DFT results

Q: What does r2SCAN meta-GGA give for one C atom captured by the N monovacancy in NTa2 (P-31m) (the lowest of the inequivalent N sites, C next to 6 Ta)?
A: The minimum C-Ta distance is 2.17 Å and the C offset from the closest perfect-lattice N position (a vacancy) is 0.00 Å.